Computed values

- cesium metaniobate (CsNbO3) (space group Amm2, No. 38): r2SCAN meta-GGA (remark: doubtful: it includes the strain energy of another functional's geometry) formation energy -2.65 eV/atom
- Al2BiO6Sc (space group R3, No. 146): DFT (PBEsol) (remark: doubtful: it includes the strain energy of another functional's geometry) formation energy -2.74 eV/atom
- NaPt3Al (space group P6/mmm): DFT (PBE) formation energy -0.55 eV/atom
- HfO4Sn (space group Pnc2, No. 30): DFT (PBEsol) formation energy -2.67 eV/atom
- GeSi9C2 (space group Pm): DFT-LDA (remark: doubtful: it includes the strain energy of another functional's geometry) formation energy 0.17 eV/atom
- TaIrSi2 (space group Pmn21): r2SCAN meta-GGA (remark: doubtful: it includes the strain energy of another functional's geometry) formation energy -0.39 eV/atom
- MgCdTe2 (space group R3m): BLYP formation energy -0.81 eV/atom
- AuIn4 (space group Ccce): DFT (PBEsol) formation energy -0.12 eV/atom
- Mn5Cu3 (space group I4/mmm): rSCAN (remark: not the ground state; doubtful: it includes the strain energy of another functional's geometry) formation energy 0.25 eV/atom
- Ag3CuNi2Sn2 (space group P-4m2): DFT (PBE) (remark: doubtful: it includes the strain energy of another functional's geometry) formation energy 0.07 eV/atom
- CuPbS2 (space group P4/mmm, No. 123): r2SCAN meta-GGA formation energy -0.18 eV/atom
- tantalum digermanide (TaGe2) (space group Fddd, No. 70): DFT (PBE) (remark: doubtful: it includes the strain energy of another functional's geometry) formation energy -0.12 eV/atom